| compound | symmetry | theory | result |
|---|---|---|---|
| Y11Co4Zn9 | Cmmm | DFT (r2SCAN) | distance between the nearest cobalt and zinc atoms 2.65 angstrom; distance between the nearest yttrium and cobalt atoms 2.78 angstrom; Zn–Zn nearest-neighbor distance 2.90 angstrom; distance between the nearest yttrium and zinc atoms 3.02 angstrom |
| monoclinic AgRhSe₂ | C2/m | DFT (r2SCAN) | distance between the nearest rhodium and selenium atoms 2.48 angstrom; distance between the nearest silver and selenium atoms 2.54 angstrom |
| monoclinic Ni₃Rh₃Ir₂ | C2/m | DFT (r2SCAN) | Ni–Ni nearest-neighbor distance 2.53 angstrom; distance between the nearest nickel and iridium atoms 2.57 angstrom; distance between the nearest rhodium and iridium atoms 2.60 angstrom; distance between the nearest nickel and rhodium atoms 2.61 angstrom |
| monoclinic NaVH₃BP₂O₁₀ | C2/c | r²SCAN+U | distance between the nearest hydrogen and oxygen atoms 0.97 angstrom; distance between the nearest boron and oxygen atoms 1.46 angstrom; distance between the nearest phosphorus and oxygen atoms 1.52 angstrom; distance between the nearest vanadium and oxygen atoms 1.98 angstrom; distance between the nearest sodium and oxygen atoms 2.48 angstrom |